Calculated properties

[r²SCAN+D3(BJ)] moschelite (HgI), under 2 GPa pressure (remark: doubtful): average electron effective mass = 0.18 m_e
[DFT (PBE)] GeSe, two-dimensional (2D) nanosheet, isotropic in-plane strain of +0.8%: E_vac − E_CBM = 3.63 eV
[DFT (PBEsol)] rhombohedral ordered Sn0.1Si0.4Ge0.5 (R3m): density of states within about 0.2 eV of the Fermi energy = 0.072 states/eV per atom
[r2SCAN meta-GGA] trigonal Ga6NP3Sb2 (P3m1) (remark: doubtful): density of states within about 0.4 eV of the Fermi energy = 0.062 states/eV per atom
[DFT (PBEsol)] rhombohedral ZnBi2PbO6 (R3): density = 9.285 g/cm3, average nearest-neighbor distance = 2.136 Å, cell length a = 5.804 Å, lattice parameter c = 14.46 Å, ⟨d⟩ from the Pb site to its 6 NNs = 2.202 Å
[MEAM (force field)] 3C-SiC (F-43m): ΔE relative to Cm = -164.5 meV per atom
[SevenNet-0 (machine-learned potential)] trigonal AgCuSn2 (P-3m1): E_f = -0.01 eV atom⁻¹
[DFT-LDA] monoclinic ordered Ta0.25Nb0.75P (C2), ε_[100] = -1%, uniaxial: E(ε) − E(0) = 1.912 meV per atom, applied uniaxial stress (σ > 0 for tension) = -3.962 GPa
[DFT (PBE)] tetragonal In (I4/mmm): elastic constant C44 = 10.46 GPa [experiment: C44 6.55 GPa (single crystal, 293 K)]
[rev-vdW-DF2] cubic CaF2 (Fm-3m), (001)-plane biaxial strain: -2.4%: E(ε) − E(0) = 8.959 meV per atom, mean biaxial stress (tension positive) = -4.644 GPa
[DFT-LDA] cubic MgMn4O8 (F-43m): magnetic moment per atom = 0.79 Bohr magnetons per atom
[r²SCAN+rVV10] GeBi2S2Te2 (Imm2): computed E_g = 0.00 eV